Calculated properties

formula	space group	case	theory	remark	electron work function [eV]
InPt$_2$Sr$_2$(100) surface	No. 15	9.9 Å film	HSE06	-	2.8
CrB-type MnB(001) surface	-	8.8 Å film	LDA	-	4.4
Cr2O3	-	(010) film, about 8 Å thick, with V for the outermost Cr	HSE06	doubtful: this k-mesh is coarse for a metal	4.8
SrSb$_2$(110) surface	No. 11	9.5 Å film	r²SCAN+SOC	-	4.2
GaNi$_2$P(010) surface	No. 14	8.4 Å film	r²SCAN+rVV10	-	4.9
W$_4$Nb(100) surface	No. 12	6.5 Å film	GGA-PBEsol	-	4.4
CuIrRu(110) surface	No. 129	7.6 Å film	GGA-PBEsol	-	5.2
ordered W$_{0.75}$Mo$_{0.25}$(100) surface	No. 129	9.4 Å film	GGA-PBEsol	-	4.2
Y3Rh2Au3	P-62m	(10-10) surface, 18.5 Å film	GGA-PBEsol	-	3.5
RhCaSb$_2$(100) surface	No. 129	10.8 Å film	LDA	-	4.3
AlAg$_2$(100) surface	No. 129	5.7 Å film	MS-PBEl	-	4.3
PdVS$_2$(11-20) surface	No. 187	6.1 Å film	GGA-PBEsol	-	4.7